Calculated properties

initially bare monoclinic ZrO2(-111), then modified (O replaced by 2 Cl: 3.0 per nm²), recoil ejection of ZrCl from the surface, kick along the outward normal to the group ZrCl as a whole with ligands that it shared with its neighbours, which has 4 Zr-O, 1 Zr-Cl and 1 Cl-Zr bonds to the surface and whose Zr lies 2.35 Å below the highest atom, 1.33 nm² cell at 0 K, one trajectory after a recoil of 21.91 eV, the departing fragment being the kicked atoms with any ligands that hung on them, less any that have broken away by r²SCAN molecular dynamics => restoring (binding) force on the ejecting fragment at 9.17 fs 5.71 eV/Å, restoring (binding) force on the ejecting fragment at 19.05 fs 6.37 eV/Å, restoring (binding) force on the ejecting fragment at 29.54 fs 6.23 eV/Å, restoring (binding) force on the ejecting fragment at 40.68 fs 6.35 eV/Å, restoring (binding) force on the ejecting fragment at 54.04 fs 5.47 eV/Å, restoring (binding) force on the ejecting fragment at 70.72 fs 3.65 eV/Å